Calculated properties

[DFT-HSE06] Hf3TiS8, sheet, +1.5% biaxial strain in its plane: computed E_gap = 1.71 eV